First-principles data

DFT (PBEsol) run on ErPtO2 (R-3m), on the lattice of ErNiO2 (remark: doubtful) finished: density of states within about 0.2 eV of the Fermi level = 1.284 states/eV per atom, mean Fermi velocity = 1.570 10⁵ m/s, spin polarisation near the Fermi level = -46.80 %
DFT (LDA) run on Ga4Mn (Im-3m) (remark: doubtful: it includes the strain energy of another functional's geometry) finished: formation energy = -0.20 eV per atom